Calculated properties

Q: What does optB88-vdW give for neutral interstitial W (W_i) in SrW4O12 (No. 229) (34-atom cell) (remark: doubtful: the cell's symmetry or starting geometry may have kept it from a lower structure)?
A: The electronic DOS in a window of about ±0.4 eV centered on the Fermi energy is 0.332 states/eV per atom.

Q: What does DFT-r2SCAN give for Si-site Pd (Pd_Si) in dihafnium silicide (No. 140) (1 in 8)?
A: The electronic DOS in a window of about ±0.4 eV centered on the Fermi energy is 0.581 states/eV per atom.

Q: What does DFT-PBEsol give for P substituting for N in Sc8C4N (R-3m) (1 in 4) (remark: doubtful: the average over energy may be far from the value at the Fermi level itself, and can even change the other way)?
A: The electronic DOS in a window of about ±0.4 eV centered on the Fermi energy is 0.594 states/eV per atom.

Task: estimate the DFT-r2SCAN result for In-site Zn (Zn_In) in Zr6InAl (No. 123) (1 in 4).
Answer: electronic DOS in a window of about ±0.4 eV centered on the Fermi energy 0.836 states/eV per atom

Q: What does N12 give for Ga-site Ge (Ge_Ga) (site 3 of 3) in Ba2Pt3PdGa4 (No. 21) (1 in 12)?
A: The electronic DOS in a window of about ±0.4 eV centered on the Fermi energy is 0.545 states/eV per atom.

Q: What does DFT-r2SCAN give for Al-site Zn (Zn_Al) (next to 6 Al, 3 Ta and 3 Zr) in Zr3Ta3Al2C4 (No. 156) (1 in 6)?
A: The electronic DOS in a window of about ±0.4 eV centered on the Fermi energy is 0.321 states/eV per atom.

Task: estimate the DFT-HSE06 result for a neutral Ni vacancy (V_Ni) (site 2 of 4) in PdNi3N (No. 8) (30-atom cell) (remark: doubtful: the average over energy may be far from the value at the Fermi level itself, and can even change the other way).
Answer: electronic DOS in a window of about ±0.4 eV centered on the Fermi energy 0.391 states/eV per atom

Task: estimate the vdW-DF-C09 result for Pd6NiAg2Sn3 (No. 12) (remark: doubtful: the average over energy may be far from the value at the Fermi level itself, and can even change the other way).
Answer: electronic DOS in a window of about ±0.4 eV centered on the Fermi energy 0.438 states/eV per atom

Task: estimate the HSEsol result for a neutral Li-on-Ba antisite (site 1 of 2) in LiBa3Nb2O9 (P-3m1) (45-atom cell).
Answer: electronic DOS in a window of about ±0.4 eV centered on the Fermi energy 0.501 states/eV per atom

Task: estimate the DFT-r2SCAN result for Zr substituting for Ta in MgTaNi2 (P4/mmm) (1 in 8).
Answer: electronic DOS in a window of about ±0.4 eV centered on the Fermi energy 0.616 states/eV per atom

Task: estimate the optB88-vdW result for Pd-site Mn (Mn_Pd) in NbPd2 (No. 71) (25% Mn).
Answer: electronic DOS in a window of about ±0.4 eV centered on the Fermi energy 0.809 states/eV per atom, spin polarization around the Fermi energy -22.55 %, M_tot per cell 3.114 μB and largest on-site spin moment 3.102 μB

Task: estimate the DFT-HSE06 result for a neutral Sb vacancy (V_Sb) in Ba5SbP2 (No. 69) (32-atom cell).
Answer: electronic DOS in a window of about ±0.4 eV centered on the Fermi energy 0.450 states/eV per atom

Q: What does DFT-HSE06 give for Na substituting for Ti in rock-salt TiC (Fm-3m) (1 in 16)?
A: The electronic DOS in a window of about ±0.4 eV centered on the Fermi energy is 0.196 states/eV per atom.

Q: What does r2SCAN+SOC give for Nb-site W (W_Nb) in VNb2TaC4 (No. 123) (1 in 8) (remark: doubtful: the cells may differ in a second way, such as a distortion that only some of them made, so their differences needn't come from the stated change)?
A: The electronic DOS in a window of about ±0.4 eV centered on the Fermi energy is 0.432 states/eV per atom.

Q: What does rVV10 give for a neutral Se vacancy (V_Se) (site 6 of 7) in W2Re2SSe7 (No. 1) (24-atom cell)?
A: The electronic DOS in a window of about ±0.4 eV centered on the Fermi energy is 0.381 states/eV per atom.

Task: estimate the r2SCAN+SOC result for Hg substituting for In in Pt7In (Fm-3m) (1 in 4).
Answer: electronic DOS in a window of about ±0.4 eV centered on the Fermi energy 0.943 states/eV per atom

Q: What does DFT-r2SCAN give for Ni-site Ag (Ag_Ni) (site 1 of 2) in Co3Pd5Ni2 (No. 156) (25% Ag)?
A: The electronic DOS in a window of about ±0.4 eV centered on the Fermi energy is 1.023 states/eV per atom, the spin polarization around the Fermi energy is -60.67 %, the M_tot per cell is 16.86 μB and the largest on-site spin moment is 2.184 μB.

Task: estimate the DFT-r2SCAN result for a neutral N interstitial in LaY4Se5 (R-3m) (30-atom cell).
Answer: electronic DOS in a window of about ±0.4 eV centered on the Fermi energy 0.426 states/eV per atom

Q: What does LDA (VWN) give for Pt-site Pd (Pd_Pt) in PtIn6 (No. 123) (1 in 4)?
A: The electronic DOS in a window of about ±0.4 eV centered on the Fermi energy is 0.477 states/eV per atom.

Task: estimate the DFT (LDA) result for MgLa2Zn3Al4 (P-4m2).
Answer: electronic DOS in a window of about ±0.4 eV centered on the Fermi energy 0.320 states/eV per atom

Q: What does DFT-r2SCAN give for a neutral Ti vacancy (V_Ti) in Ti2GeN (No. 166) (28-atom cell)?
A: The electronic DOS in a window of about ±0.4 eV centered on the Fermi energy is 0.560 states/eV per atom.

Task: estimate the LAK result for a neutral Al-on-Ru antisite (Al_Ru) (site 2 of 2) in Ru3CoNi2Al6 (No. 139) (24-atom cell).
Answer: electronic DOS in a window of about ±0.4 eV centered on the Fermi energy 0.305 states/eV per atom

Q: What does OFR2 give for Cd substituting for Zn in MgZnSn (Cmc21) (1 in 8)?
A: The electronic DOS in a window of about ±0.4 eV centered on the Fermi energy is 0.251 states/eV per atom.

Task: estimate the vdW-DF-C09 result for Sr-site Ca (Ca_Sr) in Sr2Pt2Sn (No. 2) (1 in 12).
Answer: electronic DOS in a window of about ±0.4 eV centered on the Fermi energy 0.481 states/eV per atom